Compound, Case, Method, Remark, Result
an adlayer of atomic Cl on Al/Ru-terminated RuAl(110), 1.01 nm² cell, harmonic free energies on rev-vdW-DF2, "not checked against measurements; rough, and ignores reactions", equilibrium areal density of the adsorbate at 200 °C and a Cl₂ pressure of 10 Pa 9.9 per nm²; equilibrium areal density of the adsorbate at 300 °C and a Cl₂ pressure of 10 Pa 9.9 per nm²; equilibrium areal density of the adsorbate at 400 °C and a Cl₂ pressure of 10 Pa 7.9 per nm²
Gd-doped wurtzite GaN with Gd on 8.33% of cation sites, "(0001) film, ε_xx = ε_yy = -3%, single SQS cell (Ga₄₄Gd₄N₄₈)", r²SCAN, not checked against measurements, thickness coupling coefficient kt² 0.5 %
"HCl-adsorbed bixbyite In₂O₃(111) (5.1 HCl/nm², initially bare)", "removal of one surface atom as H2O(g), 1.78 nm² supercell", HSE06//r²SCAN+rVV10, "not checked against measurements; a rebuilt layer, which a real surface needn't reach; an upper bound", "lowest removal energy found among the sites, with any ligands supplied by the surface 0.72 eV"
Mg-doped wurtzite ZnO with Mg on 33.3% of cation sites, "0 GPa, Zn₃₂Mg₁₆O₄₈ quasirandom supercell, single configuration, one polar domain", PBEsol, the same calculation in r2SCAN+rVV10 missed its lab check, "piezoelectric strain constant d33 14.6 pm/V; piezoelectric strain constant d31 -6.8 pm/V; piezoelectric strain constant d15 -11.6 pm/V; effective piezoelectric coefficient d33,f of a clamped film along c 7.26 pm/V"